Simulation summary

Compound, Space group, Method, Mean atomic volume [Å^3/atom]
orthorhombic I2SSb2Se, "Pmn2_1, No. 31", PET-MAD-S 1.6+D3(BJ) (machine-learned potential), 31